r2SCAN run on cubic vanadium metal (space group Im-3m), under [111] uniaxial tensile stress (remark: past the first instability in r2SCAN) finished: length of the most stretched V–V bond at 42.5% tensile strain = 3.681 Å